First-principles data

| Compound | Symmetry | Method | Remark | net spin moment [μ_B/atom] | experiment |
|---|---|---|---|---|---|
| post-perovskite CaPtO₃ | - | r2SCAN | - | 0.00 | - |
| Zr₂₅Te₄₈ | P2/m, no. 10 | r2SCAN | - | 0.00 | - |
| Ni26RuPt50Zn | P3 | r2SCAN | the magnetic order is undecided | 0.02 | - |
| LaNiSi₂ | Cmcm, no. 63 | LDA | - | 0.00 | - |
| WONF | Pnma, no. 62 | r2SCAN+rVV10 | - | 0.00 | - |
| ScClF₂ | C2/m, no. 12 | HSE06+D3 | - | 0.00 | - |
| Zr₂TaWC₄ | P6₃/mmc, no. 194 | r2SCAN | - | 0.00 | - |
| Gd3Ir | Pnma | r2SCAN+rVV10 | the magnetic order is undecided | 5.74 | - |
| CoBe₁₂ | I4/mmm, no. 139 | r2SCAN | - | 0.00 | - |
| Ta₁₈W₁₂TlIn₅ | Pmmn, no. 59 | r2SCAN | - | 0.00 | - |
| NiAs-type manganese arsenide | - | r2SCAN | - | 1.83 | saturation moment per atom 1.7 μB (NiAs type, 0 K) |
| GeSe2 | P42/nmc | HSE06+D3 | - | 0.00 | - |
| Hf₃Ti₁₂WO₃₂ | P1, no. 1 | HSE06 | - | 0.00 | - |
| Y4Pt9Al24 | C2/m | r2SCAN | - | 0.00 | - |
| TlNbO₄ | P2/c, no. 13 | HSE06 | - | 0.00 | - |
| CsKZn₂O₃ | Cm, no. 8 | HSE06 | - | 0.00 | - |